Relaxed structures from a DFT study of a Si vacancy near the interface of pseudomorphic Si0.5Ge0.5 on Si(001)

They can include metastable forms and reference structures, such as a clean host or a free molecule. Learned potentials proposed many of the starting structures, and made any amorphous part.

A periodic cell (Ge60Si179, charge -3, net moment 1 μB), relaxed in r2SCAN:
239
Lattice="12.174 0 0 0 12.174 0 0 0 33.1968" pbc="T T T"
Ge 7.933 0.604 0.68
Si 11.612 1.831 0.662
Si 3.063 3.029 0.724
Si 6.695 4.271 0.66
Ge 10.364 5.482 0.657
Ge 1.851 6.679 0.713
Si 5.483 7.973 0.684
Ge 9.138 9.174 0.693
Ge 0.648 10.32 0.695
Si 4.287 11.58 0.721
Ge 6.085 6.111 2.048
Ge 0.037 0.03 2.106
Si 3.661 1.212 2.111
Ge 7.26 2.455 2.102
Ge 11.006 3.635 2.094
Si 2.423 4.819 2.11
Ge 9.794 7.323 2.125
Si 1.235 8.503 2.125
Si 4.902 9.768 2.096
Si 8.492 10.968 2.122
Si 1.869 0.62 3.517
Si 5.452 1.795 3.516
Ge 9.133 3.048 3.52
Si 0.631 4.262 3.521
Ge 4.236 5.479 3.501
Ge 7.904 6.735 3.526
Si 11.64 7.884 3.52
Ge 3.063 9.155 3.512
Si 6.691 10.369 3.51
Ge 10.327 11.565 3.506
Si 6.077 -0.001 4.903
Ge 1.217 2.428 4.947
Ge 4.858 3.618 4.947
Si 0.019 6.065 4.891
Si 3.643 7.306 4.905
Si 7.282 8.566 4.899
Ge 10.989 9.704 4.909
Si 2.463 11.005 4.91
Ge 9.721 1.214 4.994
Ge 8.492 4.875 4.969
Si 7.843 0.617 6.333
Ge 1.836 6.66 6.319
Ge 5.467 7.906 6.296
Ge 9.115 9.091 6.33
Ge 0.639 10.419 6.342
Si 4.261 11.599 6.285
Si 11.567 1.816 6.385
Si 3.028 3.056 6.372
Si 6.678 4.221 6.362
Ge 10.386 5.48 6.356
Si 7.247 2.411 7.726
Si 10.974 3.624 7.737
Ge 4.836 9.776 7.713
Ge 8.534 10.986 7.734
Si 12.164 0.034 7.797
Ge 3.639 1.212 7.755
Si 2.446 4.846 7.759
Ge 6.064 6.05 7.765
Si 9.702 7.278 7.77
Ge 1.185 8.519 7.75
Ge 9.11 3.013 9.092
Si 7.902 6.691 9.138
Si 1.798 0.616 9.177
Si 5.466 1.862 9.157
Ge 0.609 4.235 9.174
Si 4.224 5.442 9.167
Ge 11.506 7.899 9.199
Ge 3.015 9.15 9.196
Ge 6.682 10.366 9.165
Si 10.362 11.542 9.157
Ge 8.487 4.864 10.534
Ge 6.079 0.058 10.592
Ge 9.71 1.175 10.567
Si 1.234 2.407 10.591
Si 4.808 3.634 10.551
Si 0.006 6.069 10.584
Ge 3.63 7.258 10.603
Ge 7.285 8.491 10.584
Si 10.885 9.744 10.577
Si 2.372 10.992 10.558
Si 7.906 0.612 12.028
Ge 11.571 1.795 11.995
Si 3.023 3.039 11.975
Ge 6.638 4.213 11.975
Ge 10.34 5.48 11.97
Si 1.787 6.634 11.995
Si 5.461 7.88 11.991
Si 9.092 9.169 11.988
Ge 0.552 10.358 11.964
Ge 4.185 11.597 11.973
Si 3.611 1.25 13.378
Si 7.294 2.411 13.4
Ge 10.911 3.637 13.438
Si 2.398 4.834 13.382
Ge 6.025 6.069 13.432
Ge 9.65 7.318 13.399
Ge 1.168 8.476 13.379
Ge 4.848 9.719 13.367
Si 8.52 10.97 13.381
Si 12.115 12.142 13.422
Ge 1.79 0.606 14.771
Ge 5.446 1.815 14.804
Si 9.051 3.042 14.817
Si 0.596 4.26 14.777
Si 4.18 5.437 14.81
Si 7.867 6.633 14.834
Ge 3.02 9.073 14.823
Ge 6.695 10.37 14.799
Si 10.304 11.55 14.798
Ge 11.483 7.945 14.853
Ge 9.651 1.198 16.217
Ge 1.172 2.457 16.217
Si 4.827 3.658 16.202
Si 8.449 4.819 16.229
Ge 12.138 6.047 16.216
Si 3.617 7.233 16.211
Ge 7.281 8.479 16.215
Si 10.863 9.785 16.25
Ge 2.399 10.945 16.24
Si 6.035 12.162 16.235
Si 7.814 0.573 17.65
Si 11.502 1.819 17.6
Si 3.039 3.045 17.587
Si 6.63 4.189 17.626
Si 10.275 5.434 17.589
Si 1.805 6.684 17.597
Si 5.422 7.874 17.575
Si 0.523 10.351 17.602
Si 4.245 11.555 17.624
Si 9.059 9.162 17.658
Si 6.058 6.063 18.935
Si 9.713 7.291 18.934
Si 1.183 8.517 18.936
Si 4.858 9.698 18.948
Si 12.091 0 18.966
Si 3.616 1.23 18.958
Si 10.877 3.62 18.971
Si 2.409 4.859 18.953
Si 7.147 2.335 19.067
Si 8.342 10.945 19.079
Si 1.783 0.585 20.28
Si 9.043 2.983 20.328
Si 0.568 4.238 20.297
Si 4.24 5.482 20.305
Si 7.896 6.677 20.289
Si 11.544 7.905 20.293
Si 3.009 9.157 20.277
Si 10.255 11.561 20.323
Si 5.33 1.628 20.527
Si 6.469 10.414 20.518
Si 4.827 3.642 21.641
Si 0 6.085 21.649
Si 3.67 7.337 21.637
Si 7.316 8.517 21.628
Si 11.019 9.765 21.649
Si 2.721 11.066 21.625
Si 9.552 1.149 21.722
Si 1.175 2.409 21.653
Si 8.495 4.851 21.654
Si 5.164 11.866 22.332
Si 0.775 10.415 22.922
Si 7.614 0.498 23.024
Si 11.487 1.797 22.989
Si 3.024 3.043 23.018
Si 6.673 4.234 23.011
Si 10.343 5.474 22.998
Si 1.845 6.715 22.989
Si 5.516 7.923 23.012
Si 9.163 9.153 22.992
Si 3.868 1.141 24.127
Si 5.016 9.941 24.121
Si 0.074 0.007 24.323
Si 2.448 4.889 24.349
Si 9.771 7.323 24.346
Si 1.283 8.58 24.315
Si 7.328 2.414 24.367
Si 10.972 3.651 24.353
Si 6.107 6.082 24.352
Si 8.56 10.981 24.364
Si 1.989 0.622 25.565
Si 3.183 9.238 25.559
Si 5.483 1.856 25.694
Si 9.154 3.049 25.71
Si 0.635 4.274 25.702
Si 4.284 5.492 25.709
Si 7.943 6.702 25.707
Si 11.622 7.944 25.681
Si 6.735 10.336 25.69
Si 10.416 11.571 25.687
Si 6.122 0.012 27.032
Si 1.304 2.418 26.992
Si 3.704 7.383 26.986
Si 2.5 10.985 26.99
Si 9.79 1.219 27.054
Si 4.897 3.666 27.071
Si 8.556 4.877 27.069
Si 0.037 6.113 27.053
Si 7.335 8.528 27.067
Si 10.999 9.752 27.06
Si 7.944 0.614 28.404
Si 11.64 1.83 28.38
Si 3.073 3.059 28.416
Si 6.726 4.27 28.428
Si 10.386 5.497 28.42
Si 1.884 6.745 28.379
Si 5.505 7.919 28.41
Si 9.166 9.14 28.42
Si 0.677 10.372 28.38
Si 4.299 11.58 28.396
Si 0.057 0.011 29.76
Si 3.682 1.226 29.771
Si 7.335 2.432 29.78
Si 11.011 3.654 29.758
Si 2.472 4.905 29.757
Si 6.105 6.094 29.782
Si 9.764 7.315 29.785
Si 1.259 8.552 29.762
Si 4.896 9.75 29.762
Si 8.55 10.97 29.778
Si 5.497 1.834 31.146
Si 9.173 3.045 31.125
Si 0.654 4.277 31.127
Si 7.926 6.709 31.143
Si 11.6 7.935 31.123
Si 3.081 9.145 31.14
Si 6.713 10.358 31.133
Si 10.393 11.584 31.118
Si 1.869 0.616 31.15
Si 4.285 5.488 31.154
Si 9.796 1.228 32.496
Si 1.262 2.449 32.508
Si 4.868 3.651 32.522
Si 8.512 4.858 32.483
Si 0.03 6.103 32.469
Si 3.689 7.326 32.51
Si 7.299 8.533 32.502
Si 10.982 9.758 32.478
Si 2.496 10.966 32.515
Si 6.078 12.17 32.501

A periodic cell (Ge60Si179, charge -1, net moment 1 μB), relaxed in r2SCAN:
239
Lattice="12.174 0 0 0 12.174 0 0 0 33.1968" pbc="T T T"
Ge 7.892 0.595 0.689
Si 11.574 1.816 0.672
Si 3.026 3.021 0.723
Si 6.659 4.266 0.669
Ge 10.329 5.471 0.664
Ge 1.816 6.668 0.707
Si 5.445 7.966 0.679
Ge 9.1 9.162 0.697
Ge 0.607 10.305 0.69
Si 4.247 11.571 0.717
Ge 6.063 6.113 2.05
Ge 0.014 0.018 2.107
Si 3.642 1.208 2.109
Ge 7.242 2.455 2.108
Ge 10.988 3.629 2.099
Si 2.404 4.817 2.108
Ge 9.776 7.319 2.128
Si 1.217 8.496 2.12
Si 4.881 9.764 2.093
Si 8.472 10.963 2.126
Si 1.855 0.612 3.514
Si 5.438 1.792 3.518
Ge 9.121 3.043 3.524
Si 0.619 4.259 3.522
Ge 4.222 5.476 3.5
Ge 7.891 6.732 3.527
Si 11.628 7.881 3.52
Ge 3.049 9.148 3.509
Si 6.674 10.364 3.511
Ge 10.311 11.558 3.511
Si 6.08 0.001 4.905
Ge 1.224 2.429 4.946
Ge 4.863 3.622 4.947
Si 0.023 6.068 4.893
Si 3.647 7.307 4.905
Si 7.285 8.566 4.901
Ge 10.993 9.704 4.912
Si 2.466 11.005 4.909
Ge 9.726 1.216 4.996
Ge 8.497 4.877 4.968
Si 7.853 0.619 6.336
Ge 1.846 6.663 6.319
Ge 5.476 7.905 6.298
Ge 9.124 9.093 6.331
Ge 0.648 10.421 6.343
Si 4.268 11.598 6.284
Si 11.579 1.819 6.383
Si 3.039 3.058 6.37
Si 6.69 4.221 6.36
Ge 10.396 5.481 6.356
Si 7.274 2.419 7.729
Si 11.002 3.632 7.738
Ge 1.214 8.528 7.748
Ge 4.862 9.781 7.71
Ge 8.561 10.993 7.735
Si 0.019 0.045 7.796
Ge 3.668 1.22 7.753
Si 2.473 4.854 7.757
Ge 6.095 6.055 7.764
Si 9.731 7.284 7.769
Ge 9.143 3.019 9.095
Si 7.937 6.694 9.139
Si 1.835 0.628 9.176
Si 5.497 1.867 9.158
Ge 0.643 4.245 9.174
Si 4.26 5.446 9.163
Ge 11.54 7.907 9.196
Ge 3.047 9.157 9.192
Ge 6.712 10.371 9.162
Si 10.396 11.553 9.156
Ge 8.54 4.874 10.54
Ge 6.128 0.067 10.59
Ge 9.763 1.189 10.572
Si 1.29 2.427 10.594
Si 4.856 3.645 10.552
Si 0.057 6.085 10.583
Ge 3.682 7.269 10.595
Ge 7.333 8.502 10.579
Si 10.939 9.76 10.573
Si 2.424 11.005 10.552
Si 7.959 0.623 12.025
Ge 11.634 1.811 11.995
Si 3.08 3.06 11.987
Ge 6.69 4.224 11.974
Ge 10.401 5.492 11.974
Si 1.848 6.646 11.99
Si 5.513 7.889 11.986
Si 9.147 9.188 11.975
Ge 0.612 10.372 11.96
Ge 4.238 11.609 11.969
Si 3.68 1.264 13.377
Si 7.363 2.427 13.398
Ge 11.003 3.657 13.446
Si 2.472 4.866 13.399
Ge 6.085 6.082 13.431
Ge 9.719 7.347 13.385
Ge 1.256 8.495 13.367
Ge 4.918 9.735 13.36
Si 8.588 10.986 13.377
Si 0.022 12.16 13.418
Ge 1.872 0.619 14.782
Ge 5.514 1.835 14.801
Si 9.135 3.063 14.802
Si 0.69 4.271 14.806
Si 4.25 5.479 14.839
Si 7.932 6.669 14.81
Ge 11.575 7.953 14.819
Ge 3.103 9.093 14.828
Ge 6.763 10.389 14.794
Si 10.387 11.563 14.78
Si 6.125 0.014 16.229
Ge 9.759 1.22 16.19
Si 4.895 3.677 16.201
Si 8.544 4.867 16.186
Ge 0.048 6.079 16.216
Ge 7.346 8.5 16.213
Si 10.983 9.79 16.207
Ge 1.291 2.462 16.252
Si 3.715 7.291 16.257
Ge 2.507 10.965 16.255
Si 7.927 0.604 17.607
Si 11.598 1.831 17.602
Si 6.714 4.273 17.555
Si 10.353 5.458 17.575
Si 1.886 6.713 17.608
Si 9.188 9.142 17.579
Si 0.624 10.361 17.591
Si 3.163 3.035 17.655
Si 5.514 7.967 17.653
Si 4.356 11.588 17.652
Si 7.305 2.448 18.945
Si 10.963 3.646 18.95
Si 6.114 6.09 18.935
Si 9.781 7.303 18.927
Si 0.058 0.013 18.956
Si 2.47 4.872 18.954
Si 1.274 8.549 18.955
Si 8.555 10.938 18.95
Si 3.812 1.219 19.069
Si 5.013 9.833 19.077
Si 1.893 0.62 20.311
Si 9.128 3.02 20.295
Si 0.621 4.257 20.291
Si 4.282 5.496 20.301
Si 7.943 6.69 20.282
Si 11.607 7.916 20.292
Si 3.111 9.186 20.316
Si 10.379 11.577 20.28
Si 5.664 1.771 20.515
Si 6.845 10.54 20.523
Si 9.489 1.107 21.632
Si 1.148 2.409 21.65
Si 8.499 4.85 21.644
Si 0.006 6.081 21.649
Si 7.351 8.524 21.626
Si 11.004 9.752 21.641
Si 4.853 3.661 21.653
Si 3.675 7.326 21.654
Si 2.592 11.022 21.696
Si 7.03 0.315 22.337
Si 11.408 1.771 22.948
Si 2.997 3.034 22.999
Si 6.661 4.262 23.023
Si 10.332 5.465 22.989
Si 1.832 6.703 22.998
Si 5.508 7.941 22.998
Si 9.157 9.125 23.001
Si 0.678 10.38 22.99
Si 4.505 11.684 23.013
Si 7.166 2.244 24.129
Si 8.348 11.02 24.138
Si 10.892 3.609 24.328
Si 1.208 8.531 24.349
Si 4.867 9.768 24.346
Si 12.112 12.172 24.329
Si 3.619 1.216 24.365
Si 2.403 4.864 24.353
Si 6.068 6.101 24.359
Si 9.733 7.289 24.354
Si 8.998 2.945 25.572
Si 10.207 11.572 25.584
Si 1.766 0.611 25.691
Si 5.445 1.848 25.693
Si 0.554 4.246 25.688
Si 4.234 5.478 25.709
Si 7.896 6.688 25.711
Si 11.547 7.915 25.704
Si 3.03 9.141 25.696
Si 6.691 10.344 25.686
Si 6.055 0.001 27.037
Si 9.681 1.203 27.009
Si 8.471 4.798 26.998
Si 10.878 9.765 27.002
Si 2.398 10.964 27.047
Si 1.182 2.437 27.059
Si 4.845 3.654 27.07
Si 12.141 6.077 27.058
Si 3.625 7.309 27.058
Si 7.288 8.52 27.062
Si 7.875 0.602 28.406
Si 11.514 1.817 28.39
Si 3.013 3.045 28.42
Si 6.672 4.253 28.423
Si 10.296 5.441 28.383
Si 1.796 6.695 28.419
Si 5.453 7.909 28.414
Si 9.103 9.13 28.42
Si 0.55 10.36 28.379
Si 4.232 11.568 28.406
Si 12.148 0.004 29.764
Si 3.626 1.216 29.777
Si 7.276 2.422 29.785
Si 10.927 3.639 29.769
Si 2.415 4.872 29.784
Si 6.062 6.082 29.779
Si 9.701 7.28 29.757
Si 1.173 8.537 29.756
Si 4.84 9.737 29.765
Si 8.493 10.961 29.78
Si 1.806 0.603 31.143
Si 9.107 3.032 31.142
Si 0.59 4.247 31.134
Si 7.879 6.695 31.142
Si 11.53 7.904 31.116
Si 3.013 9.134 31.126
Si 6.659 10.348 31.135
Si 10.33 11.57 31.132
Si 5.443 1.825 31.151
Si 4.24 5.477 31.154
Si 9.75 1.219 32.509
Si 1.216 2.431 32.516
Si 4.831 3.647 32.527
Si 8.47 4.853 32.493
Si 12.16 6.086 32.471
Si 3.645 7.321 32.501
Si 7.261 8.524 32.5
Si 10.933 9.737 32.477
Si 2.449 10.957 32.51
Si 6.038 12.164 32.504

A periodic cell (Ge60Si179, charge -1, net moment 1 μB), relaxed in r2SCAN:
239
Lattice="12.174 0 0 0 12.174 0 0 0 33.1968" pbc="T T T"
Ge 7.902 0.611 0.689
Si 11.583 1.836 0.669
Si 3.036 3.04 0.724
Si 6.663 4.284 0.668
Ge 10.335 5.487 0.662
Ge 1.822 6.687 0.709
Si 5.452 7.982 0.683
Ge 9.108 9.177 0.699
Ge 0.62 10.326 0.696
Si 4.259 11.588 0.723
Ge 0.019 0.036 2.109
Si 3.646 1.223 2.11
Ge 7.243 2.468 2.107
Ge 10.988 3.643 2.098
Si 2.406 4.832 2.109
Ge 6.065 6.125 2.052
Ge 9.779 7.33 2.128
Si 1.221 8.511 2.123
Si 4.886 9.777 2.097
Si 8.475 10.975 2.127
Si 1.86 0.621 3.516
Si 5.441 1.799 3.519
Ge 9.122 3.048 3.523
Si 0.621 4.265 3.522
Ge 4.224 5.483 3.501
Ge 7.895 6.736 3.527
Si 11.631 7.887 3.52
Ge 3.053 9.155 3.512
Si 6.679 10.369 3.514
Ge 10.316 11.564 3.51
Si 6.078 0.003 4.905
Ge 1.22 2.432 4.947
Ge 4.86 3.625 4.946
Si 0.022 6.07 4.893
Si 3.646 7.31 4.907
Si 7.286 8.567 4.902
Ge 10.991 9.706 4.912
Si 2.464 11.008 4.91
Ge 9.722 1.216 4.996
Ge 8.495 4.878 4.968
Si 7.851 0.612 6.337
Ge 1.845 6.658 6.319
Ge 5.478 7.9 6.298
Ge 9.124 9.086 6.332
Ge 0.646 10.415 6.342
Si 4.267 11.593 6.286
Si 11.575 1.812 6.383
Si 3.037 3.053 6.37
Si 6.687 4.217 6.359
Ge 10.395 5.474 6.355
Si 7.266 2.41 7.726
Si 10.993 3.621 7.737
Ge 1.209 8.518 7.749
Ge 4.858 9.771 7.711
Ge 8.552 10.981 7.736
Si 0.008 0.031 7.796
Ge 3.659 1.211 7.752
Si 2.466 4.846 7.756
Ge 6.09 6.046 7.764
Si 9.726 7.273 7.77
Ge 9.134 3.004 9.092
Si 7.933 6.677 9.141
Si 1.825 0.609 9.171
Si 5.49 1.851 9.156
Ge 0.636 4.228 9.169
Si 4.253 5.431 9.161
Ge 11.537 7.889 9.197
Ge 3.045 9.137 9.191
Ge 6.707 10.351 9.166
Si 10.385 11.533 9.159
Si 4.844 3.627 10.548
Ge 8.531 4.853 10.542
Si 2.415 10.985 10.546
Ge 6.115 0.047 10.588
Ge 9.744 1.169 10.567
Si 1.274 2.404 10.585
Si 0.05 6.063 10.583
Ge 3.674 7.246 10.597
Ge 7.322 8.476 10.585
Si 10.921 9.733 10.577
Ge 0.603 10.345 11.948
Si 7.944 0.595 12.024
Ge 11.614 1.79 11.985
Si 3.065 3.027 11.974
Ge 6.678 4.197 11.972
Ge 10.396 5.466 11.975
Si 1.842 6.612 11.991
Si 5.503 7.855 11.994
Si 9.134 9.146 11.989
Ge 4.227 11.582 11.968
Si 3.666 1.239 13.371
Si 7.343 2.399 13.396
Ge 10.992 3.63 13.447
Si 2.459 4.819 13.395
Ge 6.069 6.043 13.443
Ge 9.696 7.296 13.408
Ge 1.234 8.464 13.354
Ge 4.9 9.703 13.357
Si 8.568 10.952 13.375
Si 0.001 12.135 13.395
Ge 1.843 0.598 14.759
Ge 5.498 1.8 14.803
Si 9.115 3.042 14.793
Si 0.683 4.231 14.813
Si 4.237 5.401 14.84
Si 7.909 6.598 14.845
Ge 11.564 7.916 14.819
Ge 3.08 9.051 14.815
Ge 6.745 10.347 14.794
Si 10.376 11.534 14.762
Ge 9.75 1.2 16.154
Si 4.894 3.617 16.244
Si 8.493 4.781 16.245
Ge 0.031 6.04 16.216
Si 3.671 7.218 16.216
Ge 7.322 8.453 16.214
Si 10.96 9.761 16.194
Ge 2.457 10.937 16.212
Si 6.109 12.15 16.223
Ge 1.293 2.421 16.266
Si 7.931 0.595 17.573
Si 11.571 1.817 17.579
Si 10.328 5.436 17.569
Si 1.873 6.652 17.612
Si 5.47 7.833 17.597
Si 9.169 9.118 17.573
Si 0.598 10.333 17.579
Si 4.305 11.538 17.602
Si 3.176 2.947 17.702
Si 6.696 4.108 17.681
Si 10.951 3.638 18.934
Si 9.749 7.287 18.919
Si 1.235 8.503 18.932
Si 4.904 9.704 18.927
Si 8.516 10.938 18.908
Si 0 12.169 18.926
Si 2.487 4.815 18.968
Si 6.095 6.007 18.955
Si 3.826 1.104 19.124
Si 7.215 2.211 19.125
Si 1.838 0.585 20.28
Si 9.105 3.056 20.266
Si 0.614 4.244 20.285
Si 7.889 6.77 20.279
Si 11.568 7.91 20.281
Si 3.067 9.107 20.286
Si 6.623 10.618 20.266
Si 10.329 11.59 20.274
Si 4.322 5.313 20.351
Si 5.796 0.885 20.995
Si 9.72 1.256 21.636
Si 1.224 2.423 21.644
Si 8.488 4.907 21.626
Si -0.001 6.085 21.637
Si 3.678 7.241 21.626
Si 7.251 8.682 21.578
Si 10.944 9.759 21.622
Si 2.443 10.953 21.65
Si 4.938 3.369 21.66
Si 7.742 0.736 22.799
Si 4.333 11.797 22.781
Si 11.553 1.847 22.993
Si 3.038 3.073 23.012
Si 6.658 4.294 22.989
Si 10.322 5.507 22.98
Si 1.824 6.717 22.987
Si 5.469 7.99 22.961
Si 9.088 9.19 22.96
Si 0.593 10.369 22.985
Si 4.866 9.904 24.207
Si 8.422 11.071 24.223
Si 12.15 0.023 24.346
Si 3.612 1.235 24.342
Si 7.29 2.477 24.329
Si 10.938 3.682 24.344
Si 6.07 6.152 24.323
Si 9.712 7.354 24.322
Si 1.206 8.553 24.337
Si 2.417 4.903 24.351
Si 3.06 9.223 25.627
Si 6.664 10.407 25.645
Si 10.271 11.62 25.641
Si 1.799 0.638 25.71
Si 5.453 1.864 25.682
Si 9.114 3.068 25.702
Si 0.588 4.3 25.706
Si 4.251 5.527 25.691
Si 7.896 6.733 25.692
Si 11.542 7.952 25.689
Si 6.066 0.039 27.041
Si 4.858 3.69 27.049
Si 3.644 7.379 27.013
Si 7.279 8.577 27.025
Si 10.907 9.792 27.023
Si 9.72 1.246 27.06
Si 1.197 2.471 27.063
Si 8.503 4.902 27.055
Si 12.149 6.13 27.06
Si 2.417 10.989 27.051
Si 7.888 0.636 28.416
Si 11.55 1.854 28.423
Si 3.033 3.082 28.414
Si 6.681 4.288 28.42
Si 10.328 5.508 28.423
Si 1.819 6.754 28.394
Si 5.462 7.951 28.395
Si 9.1 9.169 28.406
Si 0.577 10.386 28.392
Si 4.245 11.599 28.41
Si 12.172 0.029 29.779
Si 3.638 1.25 29.776
Si 7.285 2.457 29.787
Si 10.942 3.679 29.785
Si 2.428 4.919 29.764
Si 6.065 6.12 29.768
Si 9.708 7.338 29.773
Si 1.192 8.567 29.766
Si 4.854 9.768 29.765
Si 8.503 10.99 29.782
Si 9.117 3.06 31.145
Si 0.612 4.285 31.132
Si 4.248 5.51 31.148
Si 7.883 6.723 31.14
Si 11.544 7.942 31.126
Si 3.031 9.162 31.132
Si 6.671 10.372 31.138
Si 10.343 11.595 31.134
Si 1.827 0.629 31.152
Si 5.454 1.852 31.152
Si 6.047 0.013 32.505
Si 9.757 1.242 32.509
Si 1.228 2.461 32.515
Si 4.835 3.674 32.523
Si 8.473 4.879 32.492
Si 12.167 6.114 32.472
Si 3.653 7.345 32.505
Si 7.266 8.546 32.503
Si 10.945 9.767 32.487
Si 2.463 10.98 32.517
